Simulation summary

crystal, functional, remark, segregation energy from its most stable site in bulk Mo (negative if bound) [eV]
carbon diffusion along the Σ=13 (431)[-111] symmetric tilt boundary of body-centred cubic Mo, PBEsol, the same calculation in r2SCAN missed its lab check, -1.77